DFT results

Compound & Symmetry & System & Functional & Surface energy per unit area [J m-2] \\
\hline
TaI4 & C2/m & (011) surface & r2SCAN+rVV10 & 0.22 \\